AM05 gives Y2IrZn (space group P4/mmm) a density of states within about 0.2 eV of the Fermi level of 0.623 states/eV per atom.
PBEsol predicts that Ta3Ru3Cu4 (space group P3m1) has a volume of 14.2 Å³ per atom.
rMS-RPBEl gives InNiGaF6 (space group P312) a magnetic moment of 0.22 μB per atom.
GW (G0W0 from HSE06) predicts that Mg4CoSTe4 (space group I-4) has a calculated band gap of 3.47 eV.
r²SCAN predicts that ordered In0.5Al0.5N (space group #164) has a hole mass (harmonic mean over directions) of 0.960 m_e.
r²SCAN predicts that Be2Hg3SSe4 (space group #119) (remark: doubtful: the gap is so narrow that the bands may be crossed or inverted) has a calculated smallest direct gap of 0.122 eV.
rev-vdW-DF2 gives HfZrSnS6 (space group #148) a volume of 22.6 Å³ per atom.
MS-B86bl predicts that ScNb4Fe5 (space group P4/mmm) has a formation energy of -0.11 eV per atom.